Calculated properties

Crystal; System; Method; Remark; Result
the reaction SiH4* + I* → SiH3* + HI* on Si-terminated NbSi2(10-12); -; harmonic transition-state theory on optB88-vdW//rev-vdW-DF2; "the same calculation in rev-vdW-DF2 missed its lab check on barriers; a lower path, on which other bonds change too, may exist"; "common logarithm of the rate constant of the forward reaction in s⁻¹ per site, at 200 °C and unit coverages -2.5; common logarithm of the rate constant of the forward reaction in s⁻¹ per site, at 300 °C and unit coverages 0.3; common logarithm of the rate constant of the forward reaction in s⁻¹ per site, at 400 °C and unit coverages 2.4; log10 of the reverse rate coefficient in s⁻¹ per surface site at 300 °C, for unit coverages of the reacting species 9.4"
AlCl3(ads) → AlCl2(ads) + Cl(ads) on Al-terminated γ-TiAl(110); -; harmonic transition-state theory on optB88-vdW//rev-vdW-DF2; the same calculation in rev-vdW-DF2 missed its lab check on barriers; "log10 of the forward rate constant in s⁻¹ at 200 °C 10.3; log10 of the forward rate constant in s⁻¹ at 300 °C 10.8; log10 of the forward rate constant in s⁻¹ at 400 °C 11.1; log10 of the reverse rate coefficient in s⁻¹ per surface site at 300 °C, for unit coverages of the reacting species 11.7; log10 of the reactive uptake coefficient per gas-surface collision at T = 300 °C 0.0"
decomposition of surface-bound Al(CH3)F to surface-bound Al(CH3) and fluorine adatom on W(110); -; harmonic transition-state theory on optB88-vdW//rev-vdW-DF2; the same calculation in rev-vdW-DF2 missed its lab check on barriers; "log10 of the forward rate constant in s⁻¹ at 200 °C 8.3; log10 of the forward rate constant in s⁻¹ at 300 °C 9.1; log10 of the forward rate constant in s⁻¹ at 400 °C 9.7; log10 of the reverse rate coefficient in s⁻¹ per surface site at 300 °C, for unit coverages of the reacting species 10.9"
dissociation step MoO((CH3)3CN)(ad) → MoO(ad) + (CH3)3CN(ad) on the Mo(110) slab; -; harmonic transition-state theory on RPBE//rev-vdW-DF2; "a ligand is bound by another atom than usual; no saddle, and the path may rise further"; "log10 of the forward rate constant in s⁻¹ at 200 °C 9.4; log10 of the forward rate constant in s⁻¹ at 300 °C 10.0; log10 of the forward rate constant in s⁻¹ at 400 °C 10.4"
the reaction RhCl(CO)2* + Al* → Rh(CO)2* + AlCl* on Rh(111); -; harmonic transition-state theory on optB88-vdW//rev-vdW-DF2; "the same calculation in rev-vdW-DF2 missed its lab check on barriers; the saddle is only one stage's, and another may be higher; DFT didn't follow the whole path"; "common logarithm of the rate constant of the forward reaction in s⁻¹ per site, at 200 °C and unit coverages 10.8; common logarithm of the rate constant of the forward reaction in s⁻¹ per site, at 300 °C and unit coverages 11.1; common logarithm of the rate constant of the forward reaction in s⁻¹ per site, at 400 °C and unit coverages 11.4; log10 of the reverse rate coefficient in s⁻¹ per surface site at 300 °C, for unit coverages of the reacting species 4.4"
dissociation of adsorbed cyclo[CH2CH2CHCHCH] into adsorbed cyclopentadiene and H on the Al-terminated (100) surface of RuAl; -; harmonic transition-state theory on r²SCAN+rVV10//rev-vdW-DF2; the same calculation in rev-vdW-DF2 missed its lab check on barriers; "log10 of the forward rate constant in s⁻¹ at 200 °C 1.9; log10 of the forward rate constant in s⁻¹ at 300 °C 3.9; log10 of the forward rate constant in s⁻¹ at 400 °C 5.2; log10 of the reverse rate coefficient in s⁻¹ per surface site at 300 °C, for unit coverages of the reacting species 5.9"
the reaction CH2C(O)CHCC(C)CC* → CHC(O)CHCC(C)CC* + H* on Ru(10-11); -; harmonic transition-state theory on RPBE//rev-vdW-DF2; -; "log10 of the forward rate constant in s⁻¹ at 200 °C 7.7; log10 of the forward rate constant in s⁻¹ at 300 °C 8.6; log10 of the forward rate constant in s⁻¹ at 400 °C 9.3; log10 of the reverse rate coefficient in s⁻¹ per surface site at 300 °C, for unit coverages of the reacting species 7.4"
the reaction MoOCl3* → MoCl3* + O* on Mo/N-terminated β-Mo2N(001); -; harmonic transition-state theory on rev-vdW-DF2; "this method missed its lab check on barriers; it probably has a faster way to split"; "log10 of the forward rate constant in s⁻¹ at 200 °C -4.8; log10 of the forward rate constant in s⁻¹ at 300 °C -1.5; log10 of the forward rate constant in s⁻¹ at 400 °C 0.8; log10 of the reverse rate coefficient in s⁻¹ per surface site at 300 °C, for unit coverages of the reacting species 6.1; log10 of the reactive uptake coefficient per gas-surface collision at T = 300 °C 0.0"
the reaction CH2NC* → CHNC* + H* on Ni(111); -; harmonic transition-state theory on optB88-vdW//rev-vdW-DF2; the same calculation in rev-vdW-DF2 missed its lab check on barriers; "log10 of the forward rate constant in s⁻¹ at 200 °C 4.4; log10 of the forward rate constant in s⁻¹ at 300 °C 5.7; log10 of the forward rate constant in s⁻¹ at 400 °C 6.6; log10 of the reverse rate coefficient in s⁻¹ per surface site at 300 °C, for unit coverages of the reacting species 8.1"
reaction Ni(iPr-dad)2* → Ni(iPr-dad)* + iPr-dad* on Al/Ni-terminated NiAl(110); iPr-dad: 1,4-diisopropyl-1,4-diazabutadiene; harmonic transition-state theory on r²SCAN+rVV10//rev-vdW-DF2; "the same calculation in rev-vdW-DF2 missed its lab check on barriers; DFT didn't follow the whole path"; "log10 of the forward rate constant in s⁻¹ at 200 °C 8.8; log10 of the forward rate constant in s⁻¹ at 300 °C 9.4; log10 of the forward rate constant in s⁻¹ at 400 °C 9.8; log10 of the reverse rate coefficient in s⁻¹ per surface site at 300 °C, for unit coverages of the reacting species -6.6; log10 of the reactive uptake coefficient per gas-surface collision at T = 300 °C 0.0"
reaction Al(dmap)I2* → Al(dmap)I* + I* on Al-terminated θ-CuAl2(001); dmap: 1-dimethylamino-2-propoxide; harmonic transition-state theory on optB88-vdW//rev-vdW-DF2; the same calculation in rev-vdW-DF2 missed its lab check on barriers; "log10 of the forward rate constant in s⁻¹ at 200 °C 11.9; log10 of the forward rate constant in s⁻¹ at 300 °C 12.0; log10 of the forward rate constant in s⁻¹ at 400 °C 12.0; log10 of the reverse rate coefficient in s⁻¹ per surface site at 300 °C, for unit coverages of the reacting species 12.0; log10 of the reactive uptake coefficient per gas-surface collision at T = 300 °C 0.0"
surface reaction TiI4(ads) + SiI3(ads) → TiI3(ads) + SiI4(ads) on Si-terminated C54 TiSi2(111); -; harmonic transition-state theory on r²SCAN+rVV10//rev-vdW-DF2; "the same calculation in rev-vdW-DF2 missed its lab check on barriers; close to its periodic image, so may depend on the cell's size"; "common logarithm of the rate constant of the forward reaction in s⁻¹ per site, at 200 °C and unit coverages 4.5; common logarithm of the rate constant of the forward reaction in s⁻¹ per site, at 300 °C and unit coverages 5.9; common logarithm of the rate constant of the forward reaction in s⁻¹ per site, at 400 °C and unit coverages 6.9; log10 of the reverse rate coefficient in s⁻¹ per surface site at 300 °C, for unit coverages of the reacting species 9.9"